First-principles data

| Formula | Space group | Case | Functional | Calculated largest energy gap near the Fermi level [eV] | Calculated HOMO-LUMO energy gap ΔE_HL [eV] | net spin magnetisation per cell [μB] | Largest on-site spin moment [μB] |
|---|---|---|---|---|---|---|---|
| MgMnC2O6 | R-3 | neutral Mg-on-Mn antisite, 40-atom cell | B1WC | 4.959 | 4.959 | 15 | 4.589 |